DFT results

Task: estimate the HISS result for Ba4NiPt intermetallic (space group P2/m, monoclinic).
Answer: density of states N(E) averaged over approximately E_F ± 0.4 eV 0.538 states/eV per atom and Ba2Pt–Ba2Ni mixing energy (R-3m endmembers as reference) 1.571 meV/atom

Q: What does rev-vdW-DF2 give for Au4Mg3In5 intermetallic (space group P-43m, cubic)?
A: The density of states N(E) averaged over approximately E_F ± 0.4 eV is 0.372 states/eV per atom.

Task: estimate the GFN1-xTB (tight binding) result for GeSi5C5Sn (space group P3m1, trigonal).
Answer: density of states N(E) averaged over approximately E_F ± 0.4 eV 0.080 states/eV per atom

Task: estimate the r2SCAN+rVV10 result for Zr2HfNbSe8 (zirconium hafnium niobium selenide) (space group C2/m, monoclinic).
Answer: density of states N(E) averaged over approximately E_F ± 0.4 eV 0.337 states/eV per atom